Calculated properties

SrAuSn2 [Cmcm] | SevenNet-0 (machine-learned potential) | energy of formation -0.58 eV per atom
lithium nitrate [R-3c] | SCAN (remark: doubtful) | mean electron mass 3.85 electron masses
TiAgPtAl [I-4m2] | DFT-HSE06 | volume 15.6 Å³ per atom
Rb2SrSn2S4 [C2/m], +2% biaxial strain in the (001) plane, other dimensions held | DFT-PBEsol | computed smallest direct gap 0.977 eV
TaAsSe [P4/nmm] | DFT-r2SCAN (remark: doubtful: the cell is unstable against strain in DFT) | elastic constant C11 88.78 GPa | elastic constant C12 140.9 GPa | elastic constant C13 104.8 GPa | elastic constant C33 214.4 GPa | elastic constant C44 -9.02 GPa
Sc2Ag [I4/mmm] | DFT-PBEsol | energy of formation -0.15 eV per atom
delafossite YCuO2 [R-3m], under biaxial strain of +1.2% in the (10-10) plane | DFT-HSE06 | computed smallest direct gap 4.093 eV | energy relative to the unstrained cell 3.249 meV/atom | mean in-plane stress, positive in tension 3.056 GPa
Si2H7NS [Cc], under biaxial strain of -0.75% in the (001) plane | r2SCAN+rVV10 (remark: doubtful: the cells may differ in a second way, such as a distortion that only some of them made, so their differences needn't come from the stated change) | volume 11.8 Å³ per atom
Au3Cu7 [C2/m], uniaxial [100] strain of +2.4% | MACE-MPA-0 (machine-learned potential) | volume 14.0 Å³ per atom
GeGaF5 [C2/c] | DFT-HSE06 | computed band gap 5.63 eV
Ga4Al3N3As4 [Imm2] | SevenNet-0 (machine-learned potential) | shear modulus (Hill average) 27.90 GPa | Young's modulus (Hill average) 74.60 GPa | Poisson's ratio (Hill average) 0.337 | Vickers hardness (empirical estimate) 4.213 GPa | longitudinal speed of sound in a polycrystal 4.897 km/s | transverse speed of sound in a polycrystal 2.429 km/s
FrCrTe2 [R-3m] | DFT-PBEsol | bulk modulus 36 GPa